Within HSE06 at r2SCAN's lattice, a pair made of B at the Ga position and Mg at the Ga position in gallium arsenide (charge -1, Cs symmetry) is found to have a B–As separation averaged over 4 neighbours of the defect's boron atom (64-site supercell, single-k-point sampling) of 2.159 Å and a Mg–As separation averaged over 4 neighbours of the defect's magnesium atom (64-site supercell, single-k-point sampling) of 2.545 Å.